Calculated properties

Q: What does r2SCAN give for BaLa5S8 [#82]?
A: The mean density of states in a window of roughly ±0.4 eV centred on EF is 0.626 states/eV per atom.

Task: estimate the r2SCAN+rVV10 result for TaPtS2Se2 [#156].
Answer: mean density of states in a window of roughly ±0.4 eV centred on EF 0.292 states/eV per atom

Task: estimate the LDA result for Y2Zn5Si [#11].
Answer: mean density of states in a window of roughly ±0.4 eV centred on EF 0.368 states/eV per atom

Task: estimate the r2SCAN result for Pt substituting for Ni (next to 4 Mn and 8 Ni) in MnFe2Pd4Ni5 [P4/mmm] (10% Pt).
Answer: mean density of states in a window of roughly ±0.4 eV centred on EF 0.586 states/eV per atom, spin polarisation in the vicinity of the Fermi level -46.88 %, total magnetization of the cell 29.95 Bohr magnetons and largest atomic spin magnetic moment 3.737 Bohr magnetons

Task: estimate the HSE06 result for a neutral C interstitial in Ni3C [P6322] (24-atom cell).
Answer: mean density of states in a window of roughly ±0.4 eV centred on EF 0.315 states/eV per atom

Q: What does HISS give for a neutral Hf_Cu center (13-fold site) in ordered Hf0.5Ti1.5Cu [#99] (24-atom cell)?
A: The mean density of states in a window of roughly ±0.4 eV centred on EF is 0.577 states/eV per atom.

Q: What does revTPSS give for Mg3SiS [#74]?
A: The mean density of states in a window of roughly ±0.4 eV centred on EF is 0.153 states/eV per atom.

Q: What does r2SCAN+rVV10 give for a neutral Sn_Ti center in Ti6PdSn [#200] (32-atom cell)?
A: The mean density of states in a window of roughly ±0.4 eV centred on EF is 1.063 states/eV per atom.